| compound | space group | functional | computed monolayer band gap [eV] |
|---|---|---|---|
| Y(SH)2Cl | P21/m | DFT-HSE06 | 3.55 |